Mg2Ge3O8 (space group C2/m) was studied in DFT-r2SCAN, where its bulk elastic modulus equals 162 GPa.
tetragonal Zn₂PbGeAs₄ (space group I4̄) was studied in DFT-r2SCAN, where its bulk elastic modulus equals 62 GPa.